PBEsol gives ordered ZrGe0.5Si0.5O4 (No. 143) (ε_[11-20] = -1.5%, uniaxial) an average Poisson strain of 0.424 %.

PBE gives La2Ni4Ge3P (P4mm) a magnetic moment of 0.00 μB per atom.